Computed values

Task: estimate the r2SCAN+SOC result for a neutral Zn vacancy (site 3 of 4) in HfZr2NbZn8 (Cm) (36-atom cell, from the pure elements) (remark: doubtful: it includes the strain energy of another functional's geometry).
Answer: formation energy E_f 2.1 eV

Task: estimate the r2SCAN meta-GGA result for neutral Ca(i) in Ca4Sb2S (I-42d, tetragonal) (28-atom cell, from the pure elements).
Answer: formation energy E_f 3.3 eV